NiSe₂ (nickel diselenide) [I4₁/amd], substitutional Pt on the Ni site, site fraction 1/8 by HSE -> density of states within about 0.4 eV of the Fermi level 0.193 states/eV per atom
I₆IrLi₂ [P3̄1m] by HSE06+D3(BJ) (remark: doubtful: the cells may be in different spin or electronic states, so their differences needn't come from the stated change) -> density of states within about 0.4 eV of the Fermi level 0.496 states/eV per atom
VPtSe3Te, I substituting for Se (site 3 of 3) in a sheet, 8.33% I by GGA-PBEsol -> density of states within about 0.4 eV of the Fermi level 0.449 states/eV per atom, spin polarisation near the Fermi level 29.58 %, net spin moment of the cell 2.893 μB, largest spin moment on one atom 0.879 μB
AsCaFRh [P4/nmm], neutral vacancy on the F sublattice, cell size N_atoms = 32 by HSE12 -> density of states within about 0.4 eV of the Fermi level 0.281 states/eV per atom